Computed values

Within RPBE ΔSCF on r2SCAN+rVV10 geometries, an O atom (bonded to C; O-C 1.17 Å; one of 6 alike) of intact adsorbed Co2(CO)8 on pristine Cu(111) (coverage 1.14 per nm²) (remark: its lab check passed, but had no case like this; at best metastable, as a reacted form is lower) is found to have an O 1s core-level binding energy relative to E_F (calibrated against one experimental peak) of 531.53 eV. A surface O atom (bonded to H and Si, and to Ti of the adsorbate; donating an H bond to O; 0.1 Å above the adsorbate-free surface's top heavy atom; one of 2 alike) beside intact adsorbed TiF4 on (0001)-oriented crystalline SiO2 (α-quartz) with 9.7 geminal surface hydroxyls per nm² (coverage 0.70 per nm²) was studied in PBEsol ΔSCF on r2SCAN+rVV10 geometries (remark: its lab check passed, but had no case like this), where its binding energy E_b of the oxygen 1s level with respect to the vacuum level of the surface without adsorbates (calibrated to one measured line) equals 538.69 eV and its oxygen 1s core-electron binding energy shift (ΔCEBE) from the same level in the substrate equals 0.71 eV. Within r2SCAN ΔSCF on r2SCAN+rVV10 geometries, a surface O atom (bonded to 3 Ti, and to Hf of the adsorbate; 0.2 Å above the adsorbate-free surface's top heavy atom) beside reacted Hf(NEtMe)4 (turned into C12H35HfN4 (with H3 from the slab, on O)) on TiN(111) with a complete O monolayer at the would-be N positions and 1/3 ML of H bound to O (coverage 0.62 per nm²) (remark: its lab check passed, but had no case like this; an idealized termination; other products may be lower; the hole is probably overscreened in this small cell) is found to have an O 1s core-level binding energy relative to E_F (calibrated against one experimental peak) of 531.34 eV. A surface O atom (bonded to H and 2 Hf; donating an H bond to O; 0.4 Å below the adsorbate-free surface's top heavy atom) beside reacted hexafluorobutadiene (split into C4F5 (on O) and F (on Hf)) on monoclinic HfO2(001) after amination, with bridge-bonded NH2 at 3.8 nm⁻² and bridge-bonded OH at 3.8 nm⁻² (coverage 0.95 per nm²) was studied in r2SCAN ΔSCF on r2SCAN+rVV10 geometries (remark: its lab check passed, but had no case like this; the surface is metastable, as it has a lower form; other products may be lower), where its binding energy E_b of the oxygen 1s level with respect to the vacuum level of the surface without adsorbates (calibrated to one measured line) equals 536.00 eV, its oxygen 1s core-electron binding energy shift (ΔCEBE) from the same level in the substrate equals 1.29 eV, its O 1s initial-state shift vs. the substrate line equals 0.44 eV and its O 1s core-level shift from the substrate line (final-state part only) equals 0.85 eV. Within PBEsol ΔSCF on r2SCAN+rVV10 geometries, a surface O atom (bonded to H and 3 Ta; 2.6 Å below the adsorbate-free surface's top heavy atom) beside the adsorbed product of the step O-H* + O-Ta(NtBu)(NEt2)2* → (O)2Ta(NtBu)(NEt2)* + HNEt2 (earlier: Ta(NtBu)(NEt2)3 binds at O-H and loses NEt2 as HNEt2) on non-crystalline Ta2O5 carrying 4.7 OH per nm² of surface (coverage 0.79 per nm²) (remark: its lab check passed, but had no case like this; one small patch, and a learned potential made the glass; the surface is metastable, as it has a lower form; the product may have lower forms) is found to have a binding energy E_b of the oxygen 1s level with respect to the vacuum level of the surface without adsorbates (calibrated to one measured line) of 536.61 eV and an oxygen 1s core-electron binding energy shift (ΔCEBE) from the same level in the substrate of 1.27 eV. Within PBEsol ΔSCF on r2SCAN+rVV10 geometries, a surface O atom (bonded to 3 La, and to Al of the adsorbate; 0.4 Å below the adsorbate-free surface's top heavy atom) beside the adsorbed product of the step O-H* + O-AlMe2* → (O)2AlMe* + CH4 (earlier: AlMe3 monomer binds at O-H and loses Me as CH4) on hydroxylated hexagonal La2O3(0001), with 10.0 OH per nm² (coverage 0.83 per nm²) (remark: its lab check passed, but had no case like this; one of several forms of this termination; the surface is metastable, as it has a lower form; the product may have lower forms; a little less sure, as it converged slowly) is found to have a binding energy E_b of the oxygen 1s level with respect to the vacuum level of the surface without adsorbates (calibrated to one measured line) of 532.83 eV. An O atom (bonded to C and Si, and to Zr of the surface) of intact adsorbed SiMe3(OMe) on clean m-ZrO2(-111) (coverage 0.75 per nm²) was studied in r2SCAN ΔSCF on r2SCAN+rVV10 geometries (remark: its lab check passed, but had no case like this; at best metastable, as a reacted form is lower), where its binding energy E_b of the oxygen 1s level with respect to the vacuum level of the surface without adsorbates (calibrated to one measured line) equals 538.11 eV, its oxygen 1s core-electron binding energy shift (ΔCEBE) from the same level in the substrate equals 2.96 eV, its O 1s initial-state shift vs. the substrate line equals 1.55 eV and its O 1s core-level shift from the substrate line (final-state part only) equals 1.41 eV. Within HSE06 ΔSCF on r2SCAN+rVV10 geometries, a surface O atom (bonded to H and Al, and to B of the adsorbate; accepting an H bond from O; 0.1 Å below the adsorbate-free surface's top heavy atom; one of 2 alike) beside reacted BCl3 (split into BCl2 (on O) and Cl (on Al)) on hydroxylated (0001) surface of α-Al2O3 with OH coverages of 5.1 nm⁻² (terminal) and 5.1 nm⁻² (bridging) (coverage 0.73 per nm²) (remark: its lab check passed, but had no case like this; other products may be lower) is found to have a binding energy E_b of the oxygen 1s level with respect to the vacuum level of the surface without adsorbates (calibrated to one measured line) of 538.96 eV and an oxygen 1s core-electron binding energy shift (ΔCEBE) from the same level in the substrate of 2.47 eV. Within r2SCAN ΔSCF on r2SCAN+rVV10 geometries, a surface O atom (bonded to H and 3 Y; 0.6 Å below the adsorbate-free surface's top heavy atom) beside reacted hexafluoroacetylacetone (enol) (split into C5HF6O2 (on Y) and H (on O)) on Y2O3(111) (bixbyite, hydroxylated, bridging OH: 3.1 nm⁻²) (coverage 0.52 per nm²) (remark: its lab check passed, but had no case like this; other products may be lower) is found to have a binding energy E_b of the oxygen 1s level with respect to the vacuum level of the surface without adsorbates (calibrated to one measured line) of 535.62 eV, an oxygen 1s core-electron binding energy shift (ΔCEBE) from the same level in the substrate of 2.73 eV, an O 1s initial-state shift vs. the substrate line of 1.48 eV and an O 1s core-level shift from the substrate line (final-state part only) of 1.25 eV. An O atom (in C2CoNO3; bonded to C; O-C 1.17 Å) of reacted Co(CO)3(NO) (split into C2CoNO3 (on Ir) and CO (on Ir)) on bare Ir(111) (coverage 0.98 per nm²) was studied in RPBE ΔSCF on r2SCAN+rVV10 geometries (remark: its lab check passed, but had no case like this; other products may be lower), where its O 1s core-level binding energy relative to E_F (calibrated against one experimental peak) equals 530.96 eV. A surface O atom (bonded to H and 2 Ti, and to Ti of the adsorbate; donating an H bond to O; 1.2 Å below the adsorbate-free surface's top heavy atom) beside the adsorbed product of the step O-H* + Ti(OEt)4 → O-Ti(OEt)3* + EtOH on hydroxylated (001) face of anatase-phase TiO2 bearing 4.7 terminal OH groups per square nanometer (coverage 0.78 per nm²) was studied in PBEsol ΔSCF on r2SCAN+rVV10 geometries (remark: its lab check passed, but had no case like this; the real surface's full reconstruction is left out; the product may have lower forms), where its binding energy E_b of the oxygen 1s level with respect to the vacuum level of the surface without adsorbates (calibrated to one measured line) equals 536.96 eV and its oxygen 1s core-electron binding energy shift (ΔCEBE) from the same level in the substrate equals 1.28 eV. An O atom (bonded to 2 Hf at 2.15 to 2.17 Å and 3 Ti at 2.15 to 2.42 Å; 3.1 Å from the defect's centre; 1.4 Å outside the electrode's outer plane) at interstitial N (1.4 Å outside the electrode's outer plane) in a stack of TiN(111)/m-HfO2(001)/TiN(111) stack was studied in LAK ΔSCF on r2SCAN geometries (remark: atoms' shifts narrowly missed their lab check; one small model of the interface; the oxide's binding energies are probably too high), where its Fermi-level-referenced O 1s binding energy (calibrated with one measured line) equals 531.76 eV. An O atom (in CH2O; bonded to C, and to 2 Rh of the surface) of the adsorbed product of the step OMe* → H2C=O* + H* (earlier: OMe is adsorbed alone) on pristine Rh(111) (coverage 1.01 per nm²) was studied in PBEsol ΔSCF on r2SCAN+rVV10 geometries (remark: the product may have lower forms), where its O 1s core-level binding energy relative to E_F (calibrated against one experimental peak) equals 530.74 eV. An O atom (in C2H3O2; bonded to C; accepting an H bond from N) of reacted acetic acid (split into C2H3O2 (on Si) and H (on N)) on a-Si3N4 carrying 4.3 F and 4.3 NH per square nanometre (coverage 0.86 per nm²) was studied in PBEsol ΔSCF on r2SCAN+rVV10 geometries (remark: its lab check passed, but had no case like this; one small patch, and a learned potential made the glass; the surface is metastable, as it has a lower form; other products may be lower), where its binding energy E_b of the oxygen 1s level with respect to the vacuum level of the surface without adsorbates (calibrated to one measured line) equals 537.12 eV. An O atom (bonded to 2 Hf at 2.11 to 2.33 Å, 1 Zr at 2.21 Å and 1 La at 2.36 Å; bonded to the added La; 4.1 Å into the orthorhombic Hf0.5Zr0.5O2 from the electrode's outer plane that the polarization points away from) at La on Zr's site (2.9 Å into the orthorhombic Hf0.5Zr0.5O2 from the electrode's outer plane that the polarization points away from) in a stack of orthorhombic-phase Hf0.5Zr0.5O2 with TiN(111) top and bottom electrodes and 5.6 O atoms added per nm² was studied in LAK ΔSCF on r2SCAN geometries (remark: atoms' shifts narrowly missed their lab check; one small model of the interface; the oxide has a head-to-head domain wall; the oxide's binding energies are probably too high), where its Fermi-level-referenced O 1s binding energy (calibrated with one measured line) equals 531.31 eV. A surface O atom (bonded to 2 H and Ga; donating 2 H bonds to O; level with the adsorbate-free surface's top heavy atom; one of 2 alike) beside reacted MoF6 (turned into F6MoO (with O from the slab, on Ga)) on GaN(0001) slab with a mixed top termination of 75% Ga–OH and 25% Ga–H2O (coverage 0.95 per nm²) was studied in PBEsol ΔSCF on r2SCAN+rVV10 geometries (remark: its lab check passed, but had no case like this; the slab has an unscreened polarization field; the surface is metastable, as it has a lower form; the slab's own field lowers the top's lines by roughly 0.2 eV against the substrate's; other products may be lower), where its binding energy E_b of the oxygen 1s level with respect to the vacuum level of the surface without adsorbates (calibrated to one measured line) equals 537.69 eV. Within HSE06 ΔSCF on r2SCAN+rVV10 geometries, a surface O atom (bonded to H and 2 Zn; accepting an H bond from O; 0.2 Å above the adsorbate-free surface's top heavy atom; one of 2 alike) beside reacted GaEt3 (split into C4H10Ga (on O) and C2H5 (on Zn)) on (0001)-oriented wurtzite-phase ZnO, surface-hydroxylated to 5.6 bridging OH groups/nm² (coverage 0.92 per nm²) (remark: its lab check passed, but had no case like this; the slab has an unscreened polarization field; the slab's own field lowers the top's lines by roughly 0.2 eV against the substrate's; other products may be lower) is found to have a binding energy E_b of the oxygen 1s level with respect to the vacuum level of the surface without adsorbates (calibrated to one measured line) of 534.38 eV and an oxygen 1s core-electron binding energy shift (ΔCEBE) from the same level in the substrate of 1.27 eV. An O atom (bonded to C, and to Ge of the surface) of intact adsorbed acetone on bare Ge(100) p(2×2) surface with tilted dimers (coverage 0.78 per nm²) was studied in r2SCAN ΔSCF on r2SCAN+rVV10 geometries, where its binding energy E_b of the oxygen 1s level with respect to the vacuum level of the surface without adsorbates (calibrated to one measured line) equals 535.11 eV. An O atom (in C5HF6O2; bonded to C, and to In of the surface; one of 2 alike) of reacted hexafluoroacetylacetone (enol) (split into C5HF6O2 (on In) and H (on O)) on fluorinated bixbyite-type In2O3(111) with 3.4 F atoms/nm² in bridge sites (coverage 0.56 per nm²) was studied in HSE06 ΔSCF on r2SCAN+rVV10 geometries (remark: its lab check passed, but had no case like this; other products may be lower), where its binding energy E_b of the oxygen 1s level with respect to the vacuum level of the surface without adsorbates (calibrated to one measured line) equals 537.66 eV and its oxygen 1s core-electron binding energy shift (ΔCEBE) from the same level in the substrate equals 2.30 eV. Within r2SCAN ΔSCF on r2SCAN+rVV10 geometries, an O atom (in C9H9O3Ru; bonded to C; O-C 1.17 Å; one of 2 alike) of the adsorbed product of the step Ru(dmbd)(CO)3 → C9H9O3Ru* + H* (Ru(dmbd)(CO)3 dissociates at a C-H bond of one of the diene's methyls; dmbd = 2,3-dimethylbutadiene) on p(2×2)-O/Pt(111) (0.25 ML, fcc hollow) (coverage 0.94 per nm²) (remark: its lab check passed, but had no case like this; the program warned about the relaxation's electronic state; the product may have lower forms) is found to have an O 1s core-level binding energy relative to E_F (calibrated against one experimental peak) of 530.98 eV. A surface O atom (bonded to H and Ga, and to Zn of the adsorbate; 0.2 Å below the adsorbate-free surface's top heavy atom; one of 2 alike) beside the adsorbed product of the step O-H* + O-ZnEt* → (O)2Zn* + C2H6 (earlier: ZnEt2 binds at O-H and loses Et as C2H6) on hydroxylated β-Ga2O3(010), with 5.8 terminal OH and 5.8 bridging OH per nm² (coverage 0.73 per nm²) was studied in PBEsol ΔSCF on r2SCAN+rVV10 geometries (remark: its lab check passed, but had no case like this; the product may have lower forms), where its binding energy E_b of the oxygen 1s level with respect to the vacuum level of the surface without adsorbates (calibrated to one measured line) equals 537.29 eV and its oxygen 1s core-electron binding energy shift (ΔCEBE) from the same level in the substrate equals 1.52 eV. Within r2SCAN ΔSCF on r2SCAN+rVV10 geometries, an O atom (in C12H10Co2O6; bonded to C; 4.1 Å above the adsorbate-free surface's top heavy atom) of reacted dicobalt hexacarbonyl tert-butylacetylene (rearranged) on clean (10-10) surface of AlN (coverage 0.59 per nm²) (remark: its lab check passed, but had no case like this; other products may be lower; less sure, as electrons probably drifted into a level that the hole pulls down) is found to have a binding energy E_b of the oxygen 1s level with respect to the vacuum level of the surface without adsorbates (calibrated to one measured line) of 538.90 eV. An O atom (in O2; bonded to O, and to Si of the surface) of reacted O3 (split into O2 (on Si) and H2NO (with NH2 from the slab, with no bond to the surface)) on amorphous Si2N2O with 1.7 NH2, 3.4 OH and 3.4 NH per nm² (coverage 0.85 per nm²) was studied in HSE06 ΔSCF on r2SCAN+rVV10 geometries (remark: its lab check passed, but had no case like this; one small patch, and a learned potential made the glass; the surface is metastable, as it has a lower form; other products may be lower), where its binding energy E_b of the oxygen 1s level with respect to the vacuum level of the surface without adsorbates (calibrated to one measured line) equals 537.94 eV and its oxygen 1s core-electron binding energy shift (ΔCEBE) from the same level in the substrate equals 1.63 eV. An O atom (in a molecule with no bond to the surface; bonded to C and Si; accepting 2 H bonds from O) of intact adsorbed SiMe3(OEt) on dimerized Si(100) (2×1) fully covered by OH/H pairs, one per dimer, with the OH groups in line along one side of the row (coverage 0.85 per nm²) was studied in HSE06 ΔSCF on r2SCAN+rVV10 geometries (remark: its lab check passed, but had no case like this; the surface is metastable, as it has a lower form), where its binding energy E_b of the oxygen 1s level with respect to the vacuum level of the surface without adsorbates (calibrated to one measured line) equals 537.46 eV. An O atom (in CH3O; bonded to C, and to Ga of the surface) of the adsorbed product of the step MeOH → OMe* + H* (MeOH dissociates at a bond to H) on clean (110) surface of GaAs (coverage 0.74 per nm²) was studied in HSE06 ΔSCF on r2SCAN+rVV10 geometries (remark: its lab check passed, but had no case like this; the product may have lower forms), where its binding energy E_b of the oxygen 1s level with respect to the vacuum level of the surface without adsorbates (calibrated to one measured line) equals 535.05 eV. A surface O atom (bonded to 3 Ru, and to Si of the adsorbate; 0.1 Å above the adsorbate-free surface's top heavy atom) beside intact adsorbed SiI4 on Ru(0001)-(2×2) with 0.25 ML of O in hcp sites (coverage 0.99 per nm²) was studied in PBEsol ΔSCF on r2SCAN+rVV10 geometries (remark: its lab check passed, but had no case like this; at best metastable, as a reacted form is lower), where its O 1s core-level binding energy relative to E_F (calibrated against one experimental peak) equals 531.59 eV. Within PBEsol ΔSCF on r2SCAN+rVV10 geometries, an O atom (in Cl2MoO2; bonded to Mo, and to Si of the surface) of reacted MoO2Cl2 (turned into Cl3MoO2 (with Cl from the slab, on Si)) on Cl/Si0.5Ge0.5(100)-(2×1) with two Cl per dimer, one on each atom (coverage 0.82 per nm²) (remark: its lab check passed, but had no case like this; one random arrangement of the alloy; other products may be lower; less sure, as electrons probably drifted into a level that the hole pulls down) is found to have a binding energy E_b of the oxygen 1s level with respect to the vacuum level of the surface without adsorbates (calibrated to one measured line) of 536.73 eV. Within PBEsol ΔSCF on r2SCAN+rVV10 geometries, a surface O atom (bonded to 3 Mo, and to Hf of the adsorbate; 0.2 Å above the adsorbate-free surface's top heavy atom; one of 2 alike) beside reacted Hf(NEt2)4 (split into C12H30HfN3 (on O) and C4H10N (on Mo)) on Mo(110) with half a monolayer of O adsorbed at three-fold hollows in a (2×1) pattern (coverage 0.55 per nm²) (remark: its lab check passed, but had no case like this; other products may be lower) is found to have an O 1s core-level binding energy relative to E_F (calibrated against one experimental peak) of 530.68 eV. Within PBEsol ΔSCF on r2SCAN geometries, an O atom (bonded to 2 Hf at 2.00 to 2.07 Å and 1 Mo at 2.20 Å; 2.8 Å from the defect's centre; 2.0 Å into the monoclinic HfO2(010) from the electrode's outer plane) at Si on Mo's site (0.4 Å into the electrode from the electrode's outer plane) in a stack of Mo(110)/m-HfO2(010)/Mo(110) stack with 5.6 extra O atoms per nm² (remark: atoms' shifts narrowly missed their lab check; one small model of the interface; includes a wider rearrangement of the stack; the oxide's binding energies are probably too high) is found to have a Fermi-level-referenced O 1s binding energy (calibrated with one measured line) of 530.35 eV.